Relaxed structures from a DFT study of Cu on In's site at the P core of the 30° Shockley partial in InP (F-43m)

They can include metastable forms and reference structures, such as a clean host or a free molecule. Learned potentials proposed many of the starting structures, and made any amorphous part.

The defect in the dipole's cell (CuIn287P288, charge -2), relaxed in r2SCAN:
576
Lattice="22.3452 -20.4671 0.9988 21.172 20.4671 -0.9253 0 0 16.707" pbc="T T T"
P 13.007 9.782 -0.408
In 27.549 7.223 -0.256
P 27.518 9.779 -0.257
In 15.433 10.623 -0.278
In 29.912 10.657 -0.342
P 17.89 6.378 -0.231
P 25.143 6.374 -0.196
In 20.303 7.219 -0.194
P 20.285 9.779 -0.208
In 22.698 10.628 -0.203
P 15.47 13.189 -0.25
P 22.705 13.185 -0.162
In 17.894 14.04 -0.172
In 25.113 14.04 -0.199
In 25.212 3.818 -0.136
P 17.971 16.6 -0.077
P 25.142 16.593 -0.113
In 20.397 17.47 -0.055
In 15.75 0.401 0.028
In 22.928 0.412 0.023
In 27.996 -2.98 0.234
In 13.546 -2.921 0.281
P 30.532 -7.231 0.392
P 32.978 -3.741 0.369
In 11.18 -6.522 0.478
In 32.952 -6.324 0.483
P 11.241 -4.02 0.477
P 8.745 -7.273 0.62
In 6.365 -2.996 0.733
In 35.42 -2.928 0.849
P 6.409 -0.44 0.864
In 4.085 0.467 0.993
P 42.969 -0.438 1.102
In 40.575 0.425 1.169
P 4.418 3.005 1.248
P 35.622 -0.394 1.28
In 6.885 3.82 1.296
P 6.93 6.383 1.423
In 35.928 3.89 1.519
P 9.993 -0.617 1.593
P 35.971 6.441 1.558
In 9.378 7.184 1.602
P 11.893 2.915 1.712
P 33.523 3.128 1.689
In 31.147 7.294 1.702
P 31.132 9.838 1.73
In 11.798 10.665 1.661
In 14.294 3.809 1.824
P 14.243 6.377 1.757
P 28.764 6.388 1.827
In 16.662 7.22 1.845
P 16.655 9.783 1.822
In 26.315 10.632 1.838
P 19.175 2.974 1.947
In 28.825 3.828 1.887
P 21.523 6.375 1.901
In 23.932 7.222 1.892
P 23.906 9.78 1.882
In 19.074 10.63 1.879
P 19.097 13.19 1.92
P 26.313 13.186 1.876
In 21.512 14.046 1.935
P 31.265 -0.453 1.978
P 26.426 2.97 1.956
In 21.583 3.817 1.966
P 21.575 16.604 2.03
In 23.991 17.471 2
P 24.172 -0.441 2.109
In 12.294 0.388 2.054
In 19.32 0.422 2.128
In 26.571 0.415 2.07
P 16.927 -0.426 2.172
P 19.534 -17.481 2.299
In 21.944 -16.619 2.25
P 22.011 -14.06 2.336
In 24.43 -13.213 2.341
In 21.992 -6.389 2.339
P 21.925 -3.835 2.262
In 17.086 -2.972 2.3
In 24.337 -2.992 2.27
In 33.51 0.661 2.332
In 17.202 -13.187 2.397
P 24.448 -10.652 2.373
P 17.201 -10.634 2.425
In 19.61 -9.788 2.375
In 26.872 -9.811 2.417
P 19.581 -7.235 2.357
P 26.858 -7.25 2.386
In 14.747 -6.377 2.44
P 14.694 -3.83 2.389
P 29.233 -3.839 2.357
In 31.653 -2.952 2.393
In 29.281 -6.399 2.46
In 9.978 -3.064 2.453
P 31.732 -10.696 2.56
In 12.375 -9.801 2.564
P 12.354 -7.256 2.603
P 34.166 -7.221 2.599
In 7.543 -6.421 2.715
In 36.601 -6.402 2.826
P 7.574 -3.876 2.775
In 7.871 0.414 2.787
P 36.662 -3.84 2.92
In 39.111 -3.009 3.018
P 2.985 -0.436 3.101
P 39.374 -0.458 3.238
In 0.599 0.435 3.163
In 36.983 0.376 3.35
P 8.144 2.924 3.381
P 37.101 2.961 3.571
In 10.61 3.708 3.736
P 10.588 6.302 3.727
In 34.775 7.277 3.664
In 32.38 3.989 3.805
P 32.346 6.517 3.794
In 13.004 7.202 3.828
P 13.008 9.783 3.771
In 29.929 10.667 3.831
P 17.886 6.371 3.948
In 27.556 7.24 3.916
P 27.527 9.795 3.918
In 15.432 10.632 3.9
P 15.459 13.199 3.928
P 15.522 2.967 3.965
P 30.036 2.969 3.963
In 17.942 3.808 4.023
In 25.212 3.822 4.036
P 25.151 6.38 3.977
In 20.302 7.218 3.985
P 20.288 9.779 3.969
In 22.702 10.634 3.974
P 22.721 13.194 4.013
In 17.884 14.04 4.01
In 25.133 14.056 3.978
In 30.121 0.388 4.106
P 22.812 2.97 4.061
P 17.95 16.6 4.113
P 25.202 16.617 4.061
In 20.373 17.465 4.127
P 27.731 -0.451 4.197
P 20.574 -0.436 4.204
In 15.648 0.416 4.23
In 22.965 0.417 4.188
P 23.137 -17.473 4.338
In 25.564 -16.615 4.34
In 20.712 -2.986 4.346
P 13.212 -0.428 4.347
In 18.321 -16.626 4.396
P 25.636 -14.056 4.435
In 20.801 -13.207 4.43
P 23.208 -7.242 4.436
In 18.373 -6.389 4.449
P 18.315 -3.838 4.379
P 25.563 -3.846 4.378
In 27.982 -2.995 4.419
P 18.391 -14.062 4.473
In 28.067 -13.216 4.5
P 20.814 -10.647 4.463
P 28.096 -10.65 4.518
In 16.001 -9.788 4.524
In 23.23 -9.8 4.457
P 15.971 -7.24 4.513
In 25.628 -6.403 4.463
P 32.992 -3.73 4.543
In 13.48 -2.97 4.467
P 13.601 -10.649 4.62
In 30.527 -9.805 4.627
P 30.536 -7.227 4.568
In 11.119 -6.337 4.667
In 32.956 -6.316 4.658
P 11.057 -3.754 4.678
P 8.738 -7.25 4.796
In 6.451 -2.991 4.902
In 35.46 -2.97 5.02
P 6.754 -0.432 4.992
In 4.314 0.426 5.135
In 33.596 0.655 5.131
P 42.889 -0.442 5.292
In 40.5 0.429 5.372
P 4.455 2.983 5.414
P 35.843 -0.47 5.484
In 6.903 3.809 5.464
P 6.939 6.376 5.587
In 35.954 3.899 5.677
P 35.979 6.448 5.74
In 9.376 7.195 5.787
In 11.799 10.668 5.839
P 11.841 2.886 5.934
P 33.567 3.106 5.862
P 14.229 6.355 5.944
In 31.14 7.303 5.901
P 31.13 9.844 5.912
In 14.273 3.783 6.032
In 28.812 3.833 6.029
P 28.758 6.392 5.999
In 16.654 7.209 6.025
P 16.65 9.775 5.996
In 26.313 10.625 6.016
P 19.187 2.974 6.127
P 26.416 2.97 6.13
In 21.595 3.818 6.143
P 21.526 6.375 6.078
In 23.936 7.22 6.066
P 23.905 9.777 6.059
In 19.071 10.623 6.055
P 19.099 13.185 6.091
P 26.305 13.178 6.059
In 21.514 14.045 6.107
P 31.471 -0.381 6.18
P 21.582 16.604 6.194
In 23.996 17.481 6.158
P 16.962 -0.434 6.285
P 24.144 -0.445 6.302
In 19.353 0.422 6.269
In 26.533 0.415 6.271
In 21.93 -16.616 6.43
P 19.517 -17.479 6.476
P 22.005 -14.057 6.513
In 24.423 -13.201 6.52
P 24.449 -10.642 6.549
P 19.579 -7.234 6.544
In 21.99 -6.391 6.522
P 14.706 -3.852 6.532
P 21.922 -3.837 6.45
P 29.261 -3.817 6.53
In 17.096 -2.984 6.455
In 24.333 -2.995 6.452
In 17.209 -13.183 6.574
P 17.202 -10.63 6.611
In 19.611 -9.788 6.557
In 26.875 -9.801 6.598
P 26.868 -7.238 6.563
In 14.759 -6.401 6.604
In 29.294 -6.382 6.636
In 31.683 -2.907 6.569
In 12.12 0.397 6.562
P 31.732 -10.691 6.737
In 12.377 -9.813 6.702
P 12.359 -7.269 6.696
P 34.163 -7.22 6.776
In 7.535 -6.441 6.906
In 9.941 -3.093 6.916
In 36.598 -6.404 7.017
P 7.536 -3.898 6.998
P 36.65 -3.845 7.127
In 39.091 -2.994 7.208
P 3.016 -0.424 7.191
In 7.697 0.444 7.234
In 0.622 0.436 7.279
P 39.315 -0.441 7.462
In 36.923 0.454 7.605
P 8.103 2.965 7.585
P 9.946 -0.626 7.751
P 37.102 3.01 7.761
In 34.762 7.29 7.841
P 10.578 6.314 7.91
P 13.007 9.785 7.948
In 10.585 3.725 7.975
In 32.365 3.907 7.953
P 32.354 6.461 7.962
In 12.999 7.205 8.015
In 29.912 10.651 8.014
P 15.55 2.97 8.147
P 29.999 3.002 8.128
P 17.892 6.384 8.126
In 27.549 7.221 8.098
P 20.286 9.781 8.147
P 27.516 9.777 8.098
In 15.435 10.625 8.079
P 15.47 13.191 8.105
In 30.177 0.454 8.21
P 22.809 2.967 8.245
In 17.957 3.827 8.2
In 25.213 3.817 8.218
P 25.143 6.374 8.158
In 20.308 7.223 8.162
In 22.699 10.629 8.152
P 22.705 13.186 8.192
In 17.894 14.041 8.183
In 25.113 14.04 8.158
P 25.14 16.594 8.241
P 27.784 -0.435 8.343
P 17.971 16.6 8.277
In 20.396 17.47 8.299
P 20.526 -0.43 8.4
In 15.851 0.431 8.4
In 22.929 0.412 8.379
P 23.145 -17.474 8.503
In 25.574 -16.618 8.502
In 20.694 -2.981 8.525
P 13.512 -0.473 8.513
In 18.333 -16.616 8.582
P 25.638 -14.058 8.601
In 20.804 -13.203 8.611
P 20.82 -10.645 8.641
In 23.235 -9.797 8.637
P 23.216 -7.239 8.613
In 18.358 -6.382 8.63
In 25.635 -6.396 8.639
P 18.29 -3.828 8.563
P 25.577 -3.838 8.553
In 27.996 -2.98 8.588
P 18.395 -14.056 8.653
In 28.073 -13.229 8.673
P 28.096 -10.66 8.693
In 15.985 -9.783 8.706
P 15.951 -7.23 8.704
P 30.532 -7.231 8.746
P 32.978 -3.741 8.722
In 13.559 -3.023 8.654
P 13.575 -10.623 8.801
In 30.525 -9.809 8.808
In 11.184 -6.554 8.841
In 32.952 -6.324 8.838
P 11.232 -4.044 8.852
P 8.742 -7.278 8.975
In 6.362 -2.999 9.097
In 35.419 -2.928 9.203
P 6.409 -0.438 9.235
In 4.077 0.468 9.352
P 42.969 -0.438 9.455
In 40.575 0.425 9.522
P 35.622 -0.394 9.634
P 4.42 3.004 9.602
In 6.886 3.821 9.677
P 6.931 6.384 9.779
In 35.928 3.89 9.872
P 35.971 6.441 9.912
P 10.001 -0.631 9.994
P 33.523 3.128 10.043
In 9.377 7.187 9.986
In 11.798 10.665 10.02
P 11.886 2.894 10.099
P 14.24 6.372 10.12
In 31.147 7.294 10.057
P 31.133 9.838 10.086
In 14.287 3.802 10.213
In 28.825 3.828 10.241
P 28.764 6.388 10.181
In 16.659 7.216 10.207
In 23.933 7.222 10.247
P 16.654 9.781 10.177
P 23.906 9.779 10.237
In 19.072 10.628 10.235
In 26.314 10.631 10.194
P 26.312 13.185 10.231
P 31.265 -0.453 10.331
P 19.176 2.975 10.311
P 26.427 2.97 10.31
In 21.584 3.817 10.323
P 21.523 6.375 10.257
P 19.096 13.189 10.274
In 21.512 14.045 10.291
In 26.572 0.415 10.424
P 21.575 16.603 10.384
In 23.99 17.471 10.358
P 24.173 -0.441 10.464
In 19.32 0.423 10.495
In 21.943 -16.619 10.605
P 21.926 -3.835 10.618
In 24.337 -2.992 10.624
P 16.924 -0.417 10.564
In 12.293 0.375 10.594
P 19.534 -17.481 10.652
P 22.01 -14.06 10.69
In 24.43 -13.213 10.697
P 24.448 -10.652 10.727
In 19.61 -9.788 10.73
P 19.582 -7.234 10.713
P 26.858 -7.249 10.74
In 21.992 -6.389 10.694
P 29.233 -3.839 10.71
In 17.085 -2.967 10.655
In 31.654 -2.951 10.747
In 33.51 0.661 10.686
In 17.202 -13.187 10.751
P 17.202 -10.634 10.781
In 26.872 -9.811 10.773
In 14.748 -6.377 10.807
In 29.281 -6.398 10.814
P 14.696 -3.829 10.781
In 9.981 -3.088 10.847
P 31.731 -10.694 10.917
In 12.377 -9.803 10.923
P 12.357 -7.259 10.97
P 34.166 -7.221 10.953
In 7.543 -6.426 11.075
P 7.57 -3.881 11.133
In 36.601 -6.402 11.181
In 7.854 0.431 11.17
P 36.662 -3.84 11.273
In 39.11 -3.009 11.372
P 2.984 -0.437 11.46
In 0.598 0.435 11.517
P 39.374 -0.458 11.591
In 36.983 0.376 11.704
P 8.172 2.932 11.736
P 37.101 2.961 11.925
In 34.775 7.276 12.018
P 10.591 6.28 12.086
P 32.346 6.517 12.149
P 13.008 9.78 12.125
In 10.671 3.668 12.21
In 32.38 3.989 12.159
In 12.997 7.196 12.198
In 29.93 10.673 12.187
P 15.51 2.959 12.334
P 30.036 2.969 12.317
P 17.883 6.367 12.305
P 25.152 6.38 12.332
In 20.297 7.216 12.34
In 27.556 7.241 12.271
P 20.287 9.778 12.323
P 27.529 9.796 12.273
In 15.43 10.629 12.257
In 22.7 10.633 12.329
P 15.459 13.197 12.282
In 25.133 14.056 12.335
P 22.812 2.971 12.417
In 17.921 3.802 12.384
In 25.212 3.823 12.391
P 22.721 13.193 12.368
In 17.883 14.039 12.364
P 25.204 16.615 12.416
In 22.964 0.418 12.543
In 30.122 0.388 12.459
P 17.95 16.599 12.467
In 20.372 17.464 12.481
P 27.732 -0.451 12.551
P 20.575 -0.435 12.564
In 15.553 0.395 12.612
P 23.137 -17.473 12.69
In 18.321 -16.626 12.75
In 25.564 -16.616 12.698
P 18.31 -3.834 12.736
P 25.563 -3.846 12.732
In 20.707 -2.986 12.701
P 18.391 -14.063 12.827
P 25.636 -14.056 12.789
In 20.801 -13.207 12.784
P 20.814 -10.647 12.817
In 23.23 -9.8 12.812
P 23.208 -7.242 12.79
In 18.371 -6.382 12.803
In 25.628 -6.403 12.817
In 27.982 -2.995 12.773
In 13.468 -2.861 12.837
In 28.069 -13.219 12.862
P 28.096 -10.652 12.872
In 16.001 -9.786 12.88
P 15.971 -7.24 12.875
P 30.536 -7.226 12.922
P 32.992 -3.729 12.896
P 13.117 -0.343 12.906
P 13.603 -10.65 12.977
In 30.527 -9.803 12.985
In 11.12 -6.317 13.032
In 32.956 -6.316 13.013
P 11.069 -3.743 13.056
P 8.742 -7.247 13.153
In 6.455 -2.992 13.27
In 35.46 -2.97 13.374
P 6.752 -0.438 13.357
In 4.32 0.426 13.496
In 33.596 0.654 13.484
P 42.888 -0.442 13.646
In 40.499 0.429 13.725
P 35.843 -0.47 13.837
P 4.456 2.983 13.766
In 6.912 3.79 13.823
P 6.946 6.366 13.94
In 35.954 3.899 14.031
P 35.979 6.447 14.094
In 9.386 7.188 14.141
P 33.567 3.106 14.216
In 11.798 10.667 14.192
P 11.839 2.636 14.294
P 14.22 6.32 14.295
In 31.14 7.305 14.255
P 16.647 9.764 14.349
P 31.13 9.845 14.266
In 14.163 3.72 14.383
In 28.813 3.833 14.383
P 21.526 6.375 14.431
P 28.758 6.393 14.353
In 16.633 7.193 14.378
In 23.935 7.222 14.42
P 23.907 9.779 14.413
In 19.066 10.619 14.408
In 26.315 10.631 14.37
P 19.098 13.181 14.445
P 26.313 13.184 14.413
P 31.471 -0.381 14.534
P 19.183 2.974 14.479
P 26.417 2.971 14.484
In 21.588 3.817 14.496
In 21.513 14.043 14.461
P 21.582 16.602 14.547
In 23.997 17.479 14.512
P 16.947 -0.427 14.638
In 19.33 0.42 14.622
In 26.534 0.416 14.625
P 24.145 -0.445 14.655
P 19.517 -17.479 14.829
In 21.93 -16.616 14.784
P 21.921 -3.837 14.803
In 17.074 -2.971 14.807
In 24.332 -2.995 14.806
P 22.005 -14.057 14.867
In 17.209 -13.183 14.928
In 24.423 -13.202 14.874
P 24.45 -10.642 14.902
In 19.611 -9.786 14.911
P 19.579 -7.233 14.897
P 26.868 -7.238 14.916
In 21.989 -6.39 14.875
P 14.689 -3.835 14.882
P 29.261 -3.816 14.883
In 31.683 -2.907 14.923
Cu 12.1 0.38 14.92
P 17.203 -10.631 14.965
In 26.875 -9.801 14.952
In 14.751 -6.374 14.957
In 29.293 -6.381 14.99
P 31.733 -10.694 15.089
In 12.376 -9.806 15.056
P 12.36 -7.265 15.052
P 34.163 -7.22 15.13
In 7.543 -6.419 15.26
In 9.955 -2.966 15.277
In 36.597 -6.405 15.37
P 7.566 -3.881 15.355
P 36.65 -3.845 15.481
P 3.013 -0.426 15.544
In 39.091 -2.994 15.561
In 0.622 0.436 15.632
In 7.78 0.395 15.591
P 39.315 -0.441 15.816
P 8.104 2.946 15.937
P 10.095 -0.507 16.039
In 36.923 0.454 15.959
P 37.102 3.01 16.115
In 10.614 3.673 16.225
In 34.762 7.29 16.194
In 32.366 3.907 16.307
P 10.582 6.287 16.253
P 32.354 6.46 16.315
In 12.991 7.198 16.35
P 15.537 2.958 16.478
P 30 3.002 16.482
In 17.932 3.817 16.544
P 13.402 -0.419 16.649
In 30.177 0.454 16.564
P 22.808 2.967 16.596
P 20.527 -0.43 16.745
P 27.784 -0.435 16.697
P 23.145 -17.474 16.855
In 18.334 -16.616 16.936
In 25.575 -16.619 16.853
P 18.285 -3.826 16.911
P 25.576 -3.838 16.906
In 20.688 -2.981 16.877
P 18.396 -14.056 17.007
P 25.64 -14.059 16.954
In 20.804 -13.203 16.964
In 28.077 -13.233 17.019
P 28.097 -10.662 17.045
P 20.82 -10.645 16.993
In 23.235 -9.797 16.99
P 15.95 -7.228 17.049
P 23.216 -7.239 16.966
In 18.356 -6.377 16.981
In 25.634 -6.396 16.992
In 15.984 -9.78 17.057
P 13.575 -10.623 17.153
In 30.526 -9.81 17.158
